| formula | system | theory | remark | electron affinity [eV] |
|---|---|---|---|---|
| ZrSn2S6 | free-standing 2D crystal, in the TiSn2S6 lattice | HSE03 | - | 5.48 |
| WMoS4 | sheet, +1% biaxial strain in its plane | GGA-PBE | - | 4.25 |
| ZrSeS | free-standing 2D crystal | r²SCAN | - | 5.18 |
| HfSTe | free-standing 2D crystal | RPBE | doubtful | 4.43 |
| TiSnS4 | free-standing 2D crystal, +4.8% equibiaxial in-plane strain | GGA-PBEsol | - | 6.35 |
| yttrium chloride | free-standing 2D crystal | GGA-PBE | - | 3.32 |
| Ge5SiP6 | free-standing 2D crystal | GGA-PBE | - | 3.96 |
| SbScSeTe2 | sheet | GGA-PBE | doubtful | 3.54 |
| Sb2SeTe2 | sheet, +0.75% uniaxial strain along a shortest lattice vector | r²SCAN | doubtful | 4.20 |
| SnPbSSe | free-standing 2D crystal, +1.5% equibiaxial in-plane strain | HSE06@PBE | doubtful | 3.24 |
| ordered InTe0.5Se0.25S0.25 | free-standing 2D crystal, uniaxially strained by +1.5% along a shortest lattice vector | DFT-LDA | doubtful | 4.71 |
| ordered In0.5Ga0.5S | free-standing 2D crystal | HSEsol | doubtful | 4.17 |
| germanium selenide | free-standing 2D crystal, uniaxially strained in-plane by -1.6%, normal to a shortest lattice vector | HSE06@PBE | doubtful | 3.61 |
| SnBiSbS4 | free-standing 2D crystal | PBE+D3(BJ) | doubtful | 5.10 |
| ordered HfS0.5Se1.5 | free-standing 2D crystal | GGA-PBEsol | - | 5.05 |
| ordered Sn0.5Ge0.5Bi2S4 | free-standing 2D crystal | PW91 | - | 5.26 |
| lead selenide | free-standing 2D crystal, +2% equibiaxial in-plane strain | GGA-PBEsol | - | 3.41 |
| ordered In0.5Ga0.5Te | free-standing 2D crystal | MS2 | doubtful | 3.90 |
| ordered AsSeBr0.25Cl0.25I0.5 | free-standing 2D crystal, uniaxially strained by +0.75% along a shortest lattice vector | GGA-PBEsol | doubtful: the k-points may have missed a band edge, or a crossing of bands | 4.16 |
| SnPtS4 | free-standing 2D crystal | r²SCAN | - | 4.93 |
| HfW2S3Se3 | free-standing 2D crystal | r²SCAN | doubtful | 5.42 |
| MoSSe | free-standing 2D crystal, uniaxially strained in-plane by +0.8%, normal to a shortest lattice vector | HSE06@PBE | doubtful | 3.90 |
| MoSe2 | sheet | PBE0@PBE | - | 3.05 |
| ordered InSe0.5S0.5 | free-standing 2D crystal | PBEsol+D3 | - | 4.31 |
| GST124 | free-standing 2D crystal | GGA-PBEsol | doubtful | 4.71 |
| ScSbSTe2 | free-standing 2D crystal | GGA-PBEsol | - | 4.80 |
| AgBiCl4 | free-standing 2D crystal | LAK | - | 4.65 |
| NbReS4 | free-standing 2D crystal, +0.8% equibiaxial in-plane strain | r²SCAN | - | 4.74 |
| ordered BaSn0.5Ge0.5S2 | free-standing 2D crystal | DFT-LDA | doubtful | 2.51 |
| PdTa2S5 | free-standing 2D crystal, in the PdTa2Se5 lattice | r²SCAN | - | 5.33 |
| tin disulfide | free-standing 2D crystal | r2SCAN+D3(BJ) | - | 5.14 |
| MgCdCl4 | sheet, +4% uniaxial strain in its plane, at right angles to a shortest lattice vector | PBE+D4+SOC | - | 3.60 |